Computed values

compound, space group, case, method, remark, result
beta-manganese monoboride, -, -, r²SCAN, -, average DOS within approximately ±0.4 eV of the Fermi level 0.283 states/eV per atom; spin polarisation in the vicinity of the Fermi level 4.48 %; largest local magnetic moment (spin contribution) 2.209 μB
TiV4W, "F-43m, #216", -, HSE, -, average DOS within approximately ±0.4 eV of the Fermi level 1.151 states/eV per atom
LaIr2B2N, I4/mmm, "S substituting for N, 1 in 5", r²SCAN+D3(BJ)+SOC, -, average DOS within approximately ±0.4 eV of the Fermi level 0.163 states/eV per atom
YPtAuIn, "F-43m, #216", "Li substituting for Au, site fraction 1/8", r²SCAN, -, average DOS within approximately ±0.4 eV of the Fermi level 0.441 states/eV per atom
IrGe4, P3121, "Mo substituting for Ge (site 1 of 3), 1 in 24", r²SCAN, -, average DOS within approximately ±0.4 eV of the Fermi level 0.253 states/eV per atom
TiMo5Al2, "R-3m, #166", "neutral Mo vacancy (next to 4 Al, 9 Mo and 1 Ti), supercell of 32 atoms", LDA, -, average DOS within approximately ±0.4 eV of the Fermi level 0.836 states/eV per atom
Sc2Ir5B2Si, "P4/mbm, #127", "neutral B vacancy, supercell of 40 atoms", GGA-PBEsol, -, average DOS within approximately ±0.4 eV of the Fermi level 0.268 states/eV per atom
Hf3Ru2Ir, "P4/mmm, #123", "neutral Hf vacancy (next to 8 Ru), supercell of 24 atoms", HSEsol, -, average DOS within approximately ±0.4 eV of the Fermi level 0.209 states/eV per atom
Hf2Ni2Sn, "P42/mnm, #136", -, HSE03, -, average DOS within approximately ±0.4 eV of the Fermi level 0.352 states/eV per atom
SrPdAuGa2, Cmme, "neutral Au-on-Ga antisite (4-fold site), 30-atom cell", HSE, -, average DOS within approximately ±0.4 eV of the Fermi level 0.402 states/eV per atom
ordered In0.25Al0.75BAs2, "Cm, #8", "C substituting for As (site 7 of 8), site fraction 1/24", r²SCAN, -, average DOS within approximately ±0.4 eV of the Fermi level 0.085 states/eV per atom
Ru3Ir, "P3m1, #156", "Pt substituting for Ir (site 2 of 3), x_Pt = 16.7%", r²SCAN, "doubtful: differences from other cells or methods may come from unequal k-meshes, smearings or other settings", average DOS within approximately ±0.4 eV of the Fermi level 0.855 states/eV per atom
YCo3Ga2, "P6/mmm, #191", -, HSE, -, average DOS within approximately ±0.4 eV of the Fermi level 0.348 states/eV per atom; spin polarisation in the vicinity of the Fermi level -13.85 %; largest local magnetic moment (spin contribution) 1.987 μB
YPtP, "P-6m2, #187", -, rMS-RPBEl, -, average DOS within approximately ±0.4 eV of the Fermi level 0.367 states/eV per atom
FeCo6Al5, "C2/m, #12", "Hg substituting for Al (site 3 of 3), site fraction 1/15", HSE, -, average DOS within approximately ±0.4 eV of the Fermi level 0.379 states/eV per atom; spin polarisation in the vicinity of the Fermi level -22.19 %; total spin moment ms of the cell 25.39 μB; largest local magnetic moment (spin contribution) 3.266 μB
ordered TiW0.5Mo0.5Se4, "Imm2, #44", -, rev-vdW-DF2, -, average DOS within approximately ±0.4 eV of the Fermi level 0.316 states/eV per atom